Calculations on Ru6Co6CuNi3 in Fmm2 with LDA yield a net moment of 0.60 μB per atom. Calculations on Mn2RuGa in #123 with MS2 (remark: not the ground state) yield a net moment of 1.21 μB per atom. As measured, Mn2RuGa (C1b, F-43m) has a saturation moment per atom of 0.1 μB (cubic film). Calculations on BaIrF6 in #166 with SOGGA yield a net moment of 0.12 μB per atom. With LDA+U, we obtain for U3ReO12 in #229 (+1.5% (110) biaxial strain) a net moment of 0.06 μB per atom.